Calculated properties

We ran DFT-r2SCAN on Ti4AlSn in C2/m and found that its 3d-projected local density of states at the Fermi level per eV per titanium atom is 0.74, its 3p-projected local density of states at the Fermi level per eV per aluminum atom is 0.14, its 5s-projected local density of states at the Fermi level per eV per tin atom is 0.009 and its 5p-projected local density of states at the Fermi level per eV per tin atom is 0.12.
We ran DFT-r2SCAN on ScCu3Zn9 in C2/m and found that its ε2^inter(0.5 eV) is 125, its ε2^inter(0.75 eV) is 71, its ε2^inter(1 eV) is 38, its ε2^inter(1.25 eV) is 28, its ε2^inter(1.5 eV) is 25 and its ε2^inter(2 eV) is 15.